Simulation summary

## ordered IrAl₀.₅In₀.₅O₄ [P1̄]
DFT-r2SCAN results
electronic density of states near the Fermi level (within about 0.4 eV): 0.442 states/eV per atom
ΔH_mix relative to IrInO₄ (P21/c) and IrAlO₄ (P21/c): 26.43 meV atom⁻¹